Calculated properties

DFT (r2SCAN) predicts that Li12As2BiP in Imm2 has a distance from Bi to its farthest first-shell neighbor of 2.941 Å.
rev-vdW-DF2 gives BiBr3 in P21/c (-0.5% uniaxial strain along [010]) a distance from Bi to its farthest first-shell neighbor of 2.897 Å and a mean lateral strain ε_lat of 0.146 %.
hybrid DFT (HSE06) gives Ba2Bi2O5 in Ima2 (remark: doubtful: two programs disagree under PBEsol) a distance from Bi to its farthest first-shell neighbor of 2.662 Å.
DFT (r2SCAN) gives Ca4Mg2As2BiSb in Cm (-0.5% [001] uniaxial strain) a distance from Bi to its farthest first-shell neighbor of 3.306 Å.
DFT (PBEsol) gives Bi-IV in Cmce (-0.75% biaxial strain in the (010) plane) a distance from Bi to its farthest first-shell neighbor of 3.675 Å and a perpendicular strain ε⊥ along the (010) normal of 0.820 %.
hybrid DFT (HSE06) gives LuBiO4 in P21/c (+1% [001] uniaxial strain) a distance from Bi to its farthest first-shell neighbor of 2.140 Å.
hybrid DFT (HSE06) gives KBa2BiO5 in Immm (-1% biaxial strain in the (010) plane) a distance from Bi to its farthest first-shell neighbor of 2.114 Å and a perpendicular strain ε⊥ along the (010) normal of 0.801 %.
rev-vdW-DF2 predicts that Bi2Te3 in C2/m (at 1.5 gigapascals) has a distance from Bi to its farthest first-shell neighbor of 3.331 Å and a relative volume variation of -4.748 %.
hybrid DFT (HSE06) gives BiNbO4 in Cmc21 (+2% [100] uniaxial strain) a distance from Bi to its farthest first-shell neighbor of 2.765 Å and a mean lateral strain ε_lat of -0.844 %.
DFT (r2SCAN) predicts that La6As2SbBi3 in C2/m (+1% (010) biaxial strain) has a distance from Bi to its farthest first-shell neighbor of 3.365 Å and a perpendicular strain ε⊥ along the (010) normal of -0.700 %.
DFT (r2SCAN) predicts that Y8C2BiPb3 in Amm2 (-0.8% (001) biaxial strain) has a distance from Bi to its farthest first-shell neighbor of 3.392 Å and a perpendicular strain ε⊥ along the (001) normal of 0.321 %.
DFT (r2SCAN) gives Au6Sn2Bi3Sb in Amm2 a distance from Bi to its farthest first-shell neighbor of 3.156 Å.
DFT (r2SCAN) predicts that In7GaAs4Bi4 in Pm (+0.5% [010] uniaxial strain) has a distance from Bi to its farthest first-shell neighbor of 2.932 Å and a mean lateral strain ε_lat of -0.142 %.
DFT (r2SCAN) predicts that Ba5Bi4 in Cmce (at 1 gigapascals) has a distance from Bi to its farthest first-shell neighbor of 3.579 Å and a relative volume variation of -3.345 %.